Calculated properties

crystal	space group	theory	remark	result	expt.
interface of InP with Ge, coherently strained to (110)-oriented In0.75Ga0.25P	-	HSE06 with spin–orbit coupling	this method failed a lab check: barrier for electrons	conduction band lineup (Ge measured from InP) -0.237 eV	the interface of Ge with InP: conduction band offset 0.04 eV (in size, (110) face, amorphous Ge overlayer, photoemission)
interface of In0.4375Al0.5625As0.25P0.75 with In0.25Al0.75As0.25P0.75, coherently strained to (001)-oriented In0.125Ga0.875As	-	HSE06 with spin–orbit coupling	-	conduction band lineup (In0.25Al0.75As0.25P0.75 measured from In0.4375Al0.5625As0.25P0.75) -0.159 eV; valence band lineup (In0.4375Al0.5625As0.25P0.75 measured from In0.25Al0.75As0.25P0.75) 0.00553 eV; theoretical band gap of In0.4375Al0.5625As0.25P0.75 2.05 eV; theoretical band gap of In0.25Al0.75As0.25P0.75 1.90 eV	-
TiO2(101) [I41/amd] grown on CoF2(100)	-	r2SCAN+rVV10	-	interface separation energy 0.851 J/m²; shortest distance across the interface 1.87 Å; interface dipole Δ 0.0597 eV	-
W2Ni3P	R-3m	r²SCAN	-	bulk elastic modulus 295 GPa	-
BaNbO3(111)/CaSnF6(01-12) interface	-	r2SCAN+rVV10 with HSE06 band edges	this method failed a lab check: a barrier's change between two metals on one substrate	barrier height ΦBn 0.430 eV; barrier height ΦBp 7.54 eV	-
rock-salt ThC	-	r2SCAN+rVV10	-	magnetic moment 0.00 μB per atom	-
VN(100)/cubic CdS(100) interface	-	r2SCAN+rVV10 with HSE06 band edges	this method failed a lab check: a barrier's change between two metals on one substrate	barrier height ΦBn -0.118 eV; barrier height ΦBp 2.23 eV	-
CaF2(110)/SrN2O6(110) stack	-	r2SCAN+rVV10 with HSE06 band edges	-	valence band lineup (CaF2 measured from SrN2O6) -0.928 eV; conduction band lineup (CaF2 measured from SrN2O6) 2.78 eV	-
VIr3(100) grown on hexagonal La(0001)	-	r2SCAN+rVV10	-	interface separation energy 4.27 J/m²; shortest distance across the interface 2.73 Å; work function of VIr3 minus that of La 1.82 eV	-
Pnma Li3PO4(100) on P42/mmc PtS(110)	-	r2SCAN+rVV10	-	interface separation energy 0.788 J/m²; shortest distance across the interface 2.42 Å; interface dipole Δ -2.22 eV	-
NaCl(100) grown on ZnTe(110), coincidence cell 2	-	r2SCAN+rVV10	-	interface separation energy 0.155 J/m²; shortest distance across the interface 2.46 Å; interface dipole Δ -0.431 eV	-
TlInSe2(211) grown on RbPrSe2(10-11)	-	r2SCAN+rVV10	-	interface separation energy 0.509 J/m²; shortest distance across the interface 2.61 Å; interface dipole Δ 1.01 eV	-
Zr3AlN(010) grown on 4H SiC(10-10)	-	r2SCAN+rVV10	-	shortest distance across the interface 2.23 Å; interface dipole Δ -1.07 eV	-
I4/mcm Pt3Ge(112) on P21/c Pb2O3(100)	-	r2SCAN+rVV10	this method failed a lab check: work of separation	interface separation energy 1.40 J/m²	-
ZrCoSi	Pnma	r²SCAN	-	formation energy from the elements -0.81 eV atom⁻¹	-
TiN(100)/NaCl(100) interface	-	r2SCAN+rVV10 with HSE06 band edges	this method failed a lab check: a barrier's change between two metals on one substrate	barrier height ΦBn 1.78 eV; barrier height ΦBp 4.91 eV	-
LaOCl(001)/ThOSe(001) stack	-	r2SCAN+rVV10 with HSE06 band edges	-	valence band lineup (LaOCl measured from ThOSe) -2.08 eV; conduction band lineup (LaOCl measured from ThOSe) 2.21 eV	-
CdF2(110)/Y6WO12(01-12) stack	-	r2SCAN+rVV10 with HSE06 band edges	-	valence band lineup (CdF2 measured from Y6WO12) -1.71 eV; conduction band lineup (CdF2 measured from Y6WO12) -0.906 eV	-
Ir(001) deposited on HfO2(001) (tetragonal zirconia structure)	-	r2SCAN+rVV10 with HSE06 band edges	-	barrier height ΦBn 2.55 eV	-
Au(100) grown on LaS(100)	-	r2SCAN+rVV10	-	interface separation energy 2.19 J/m²; shortest distance across the interface 3.22 Å; work function of Au minus that of LaS 3.19 eV	-
P4/nmm WO3(001) on Pna21 CdP2(100)	-	r2SCAN+rVV10 with HSE06 band edges	-	valence band lineup (WO3 measured from CdP2) -2.01 eV; conduction band lineup (WO3 measured from CdP2) -2.46 eV	-
Cs(100) grown on Mo2N(001)	-	r2SCAN+rVV10	-	interface separation energy 0.808 J/m²; shortest distance across the interface 3.25 Å; work function of Cs minus that of Mo2N -1.71 eV	-
P41212 SiO2(101) on R-3m Ba3P2O8(0001)	-	r2SCAN+rVV10	-	interface separation energy 0.380 J/m²; shortest distance across the interface 2.60 Å; interface dipole Δ 2.61 eV	-
Fddd SrN6(001) on C2/m Ga2O3(100)	-	r2SCAN+rVV10 with HSE06 band edges	-	valence band lineup (SrN6 measured from Ga2O3) 0.711 eV; conduction band lineup (SrN6 measured from Ga2O3) 1.46 eV	-